Calculated properties

According to GGA-PBEsol, gold substituting for platinum (AuPt) in PtNiGe2 (P21/m) (dopant: Au, 12.5%) has a mean density of states in a window of roughly ±0.4 eV centred on E_F of 0.350 states/eV per atom.

According to MGGAC, HfTaGe(001) surface (P4/nmm) (14.8 Å thick film) has an E_vac − E_F of 2.9 eV.

At the PBEsol+DMFT level, nitrogen substituting for oxygen (NO) (4-fold site) in RbFeS2O8 (P-3) (1 out of 24) (remark: not the ground state) shows a long-time d-shell moment in the paramagnet (maximum over sites) of 4.716 μB and a largest unscreened (instantaneous) d-shell local moment of 4.743 μB.

At the r²SCAN level, Fe substituting for Pt in HfPtSi (Pnma) (1 in 8) shows a lattice parameter along the a axis of 6.533 Å, a cell length b of 3.888 Å, a c of 7.494 Å, an average nearest-neighbor distance at the 12-coordinate dopant site of 2.778 Å and a lattice volume change on a per-atom basis of -0.861 %.

At the HSE level, Ge substituting for Si (next to 1 Ir, 1 Si and 7 Y) in Y2IrSi2 (C2/m) (1 in 12) (remark: doubtful: it includes the strain energy of another functional's geometry) shows a ΔE_sub of -0.1 eV.

At the r²SCAN+SOC level, tantalum substituting for titanium (TaTi) in TiCr2 (Fd-3m) (1 out of 8) shows a mean density of states in a window of roughly ±0.4 eV centred on E_F of 0.566 states/eV per atom.

At the GGA-PBEsol level, gallium substituting for lead (GaPb) in tetragonal PTO (P4mm) (dopant: Ga, 16.7%) shows a total spin moment per cell of 0.998 μB.

According to DFT-LDA, MgZrN2(110) surface (I41/amd) (7.9 Å thick film) has a computed band gap of 0.7 eV.

According to HSE, phosphorus substituting for selenium (PSe) in CdAl2S3Se (P1) (1 out of 5) (remark: doubtful: it includes the strain energy of another functional's geometry) has a ΔE_sub of 2.1 eV.

According to TASK, NaLi5Te2F2 (I4/mmm) (remark: doubtful) has a directional harmonic mean hole mass ⟨1/m_h*⟩⁻¹ of 0.414 m₀.

At the r²SCAN level, a neutral rhodium vacancy (VRh) (14-fold site) in Ti2NbRh3 (P4/mmm) (24-atom host supercell) shows a mean density of states in a window of roughly ±0.4 eV centred on E_F of 0.758 states/eV per atom.

At the GGA-PBEsol level, neutral antisite tantalum on the silicon sublattice (TaSi) in Ta2SiGe (Pmm2) (32 atoms per supercell, pure elements as reference) shows an E_f of 1.2 eV.